At the MACE-MPA-0 (machine-learned potential) level, InSc3O6 [Cm] shows a Voigt–Reuss–Hill shear modulus of 51.78 GPa, a modulus of elasticity (Hill average) of 138.6 GPa, a Poisson's ratio (Voigt–Reuss–Hill average) of 0.339, a longitudinal sound speed in the polycrystalline material of 6.849 km s⁻¹, a transverse elastic wave velocity in the polycrystal of 3.383 km s⁻¹ and a θ_D from the mean sound velocity of 484.8 K. According to DFT (r2SCAN), BaSr2Zr3O9 [P-3m1] has a ρ_calc of 5.576 g/cc, a nearest-neighbor distance averaged over all atoms of 2.246 angstrom, a unit-cell parameter a of 5.897 angstrom, a unit cell dimension c of 7.220 angstrom and an average nearest-neighbor distance at the 6-coordinate Zr site of 2.085 angstrom.